Calculated properties

Task: estimate the PBEsol result for Cd₂Sc₂AlMg₃ (space group #71) (remark: doubtful: the cell and its end members may not have kept one structure).
Answer: alloy formation enthalpy from the I4/mmm parent compounds Mg₂ScCd and Al₂ScCd -25.30 meV atom⁻¹